When RbRu2O6 in Fd-3m is calculated with r²SCAN, the density is 4.98 g/cm³, the energy above competing phases is 23 meV/atom, the cohesive energy is 4.57 eV/atom and the states at Fermi level is 0.33 per eV per atom.